Q: What does DFT-r2SCAN give for the (011) surface plane of Na3GdI2Br4 (space group P2_1/c, No. 14)?
A: The E_surf is 0.16 J/m².

Task: estimate the DFT-r2SCAN result for BaCaAg (space group P2_1/c, No. 14).
Answer: net magnetic moment μ 0.00 μB/atom